Calculated properties

Formula; Case; Method; Remark; Reaction energy per molecule (from the uncoated surface and the gas, negative if favourable) [eV]; Reaction energy per area (from the uncoated surface and the gas, negative if favourable) [eV/nm²]
bare Cu(100); ordered monolayer of the thiol C12H23F3S (R-SH → RS* + ½ H2, R = 12,12,12-trifluorododecyl), 3.94 molecules per nm², 1 per cell; rev-vdW-DF2; "not checked against measurements; without the metal adatoms that real thiolates bind"; -2.47; -9.7